Formula & System & Functional & Remark & NQCC C_Q for ¹⁷O [MHz] \\
\hline
underdense amorphous InGaZnO$_{4}$ of density 5.53 g/cm³ & O atom (bonded to 1 In, 1 Ga and 1 Zn; 3.73 Å from the defect) at an O vacancy holding one H (charge -1; as H on metal; the missing O was bonded to 3 In and 1 Ga; nearest metals Ga at 2.0 Å, In at 2.2 Å, In at 2.3 Å, In at 2.7 Å and In at 3.0 Å) & HSE06 on r2SCAN geometries & such values missed their lab check; a learned potential made the glass; metals trap two of the electrons, and in HSE06 such forms are almost never as stable as charge +1; the sign means little, as η is near 1 & 5.50 \\